Calculated properties

[one-shot HSE06 on r2SCAN+rVV10 orbitals and geometries] freestanding (010)-oriented ZrO2 thin film 6 cation layers thick, cut from the ferroelectric orthorhombic Pca2_1 phase, polar axis [001], HCl-covered surfaces (2 HCl/27 Å² each) (remark: not checked against measurements; sensitive to the arrangement of H; the k-mesh can miss a band edge): E_vac − E_CBM(bulk) averaged over both faces = 3.87 eV
[HSE06 on r2SCAN+rVV10 geometries] freestanding (011)-oriented HfO2 thin film 8 cation layers thick, cut from the ferroelectric orthorhombic Pca2_1 phase, polar axis: c, biaxial strain: -1.5%, adsorbates per 36 Å² cell: 1 OH⁻ (positive face) + 1 H⁺ (negative face) (remark: not checked against measurements; sensitive to the arrangement of H; the k-mesh can miss a band edge): E_vac − E_CBM(bulk) at the positive polar face = 1.97 eV, E_vac − E_CBM(bulk) at the negative polar face = 0.86 eV
[one-shot HSE06 on r2SCAN+rVV10 orbitals and geometries] isolated slab with 2 metal-atom layers built from bulk P21/c Hf0.5Zr0.5O2 in the (-111) orientation, alternating Hf and Zr planes, bare surfaces (remark: not checked against measurements; the k-mesh can miss a band edge): bulk-referenced EA on the higher-vacuum-level side of the slab = 2.34 eV, electron affinity (EA) based on the bulk conduction band edge, on the side where the vacuum level is lower = 2.28 eV